DFT-r2SCAN predicts that GaIn6P7 (R3m, #160) has a softest optical mode frequency at q = 0 (negative if unstable) of 32.37 cm-1, a lattice thermal conductivity at room temperature, averaged over x, y and z of 37.12 W/(m K), a basal-plane (⊥ c) lattice thermal conductivity at room temperature of 38.54 W/(m K), a κL,c(300 K) of 34.28 W/(m K) and an isotropic average of the lattice thermal conductivity tensor at room temperature in the absence of isotopic disorder of 37.48 W/(m K).